DFT results

With r²SCAN+rVV10, we obtain for ZrSnTe4 (space group Imm2) a density of 6.550 g/cm^3, an average nearest-neighbor distance ⟨dNN⟩ of 2.927 Å, an a of 4.036 Å, a b-axis length of 6.035 Å, a lattice parameter c of 15.00 Å and an average distance from the Te site to its first coordination shell of 3.021 Å.